r²SCAN predicts that Au<sub>2</sub>AgCu<sub>2</sub>In<sub>2</sub> (C2/m, #12) has an average distance from the In site to its 13 nearest neighbors of 2.963 Å.